Calculated properties

1. chlorinated monoclinic HfO<sub>2</sub>(-111) surface at a Cl coverage of 9.2 nm⁻², reaction Hf(TMEDA)* + 4 Cl* → Hf vacancy + HfCl4(TMEDA)(g) (TMEDA = tetramethylethylenediamine) at a top Hf atom (originally bonded to 4 O and 3 Cl), periodic surface cell, 1.31 nm² in area: RPBE//r2SCAN+rVV10 (remark: not checked against measurements; includes the strain of a crowded layer; may include a rearrangement of the surface) desorption energy of the volatile etch product -0.14 eV
2. Pca2₁ ZrO<sub>2</sub> with 6.25% Pb on cation sites, compensated by vacancies on 3.12% of O sites, no applied stress, one quasirandom Zr<sub>30</sub>Pb<sub>2</sub>O<sub>62</sub> supercell, lowest-energy route found for polarity inversion of 32 f.u., path unconstrained: HSE06 on r2SCAN+rVV10 geometries (remark: not checked against measurements) ΔE<sub>sw</sub> (switching barrier) 39.4 meV per formula unit